Simulation summary

HSE06 run on Ca5Au2N4 (P4/ncc), carriers: electrons finished: smallest direct gap between the first and second conduction bands near the band edge (HSE06, no spin-orbit coupling, up to 5 eV) = 0.00 eV
HSE06 run on layered perovskite Sr2Nb2O7 (Cmc21), carriers: electrons finished: smallest direct gap between the first and second conduction bands near the band edge (HSE06, no spin-orbit coupling, up to 5 eV) = 0.11 eV